First-principles data

Within SOGGA, Sn₄PbSe₅ [I4/m, #87] is found to have an average volume per atom of 26.3 Å^3/atom. CuBC4N4 [P-43m] (+2.4% biaxial strain in the (111) plane, other dimensions held) was studied in r2SCAN+D3(BJ), where its frequency of the lowest Γ-point optical mode (negative values denote imaginary frequencies) equals 101.5 cm-1, its one-third of the trace of the high-frequency dielectric tensor equals 3.027, its directionally averaged long-wavelength refractive index equals 1.740 and its Δn (n_e − n_o) equals -0.012. Within PBEsol, ZrPdGeSi [Pmn21] is found to have a density of states within about 0.2 eV of the Fermi energy of 0.255 states/eV per atom, a G_Hill of 31.10 GPa, a VRH Young's modulus of 86.46 GPa, a Poisson's ratio from the Hill-averaged bulk and shear moduli of 0.390, a longitudinal acoustic velocity (polycrystalline average) of 4.745 km/s and a S-wave velocity of the polycrystalline material of 2.015 km/s. La₄CuIn₃ [Pmm2, #25] was studied in HSE06, where its average volume per atom equals 31.3 Å^3/atom.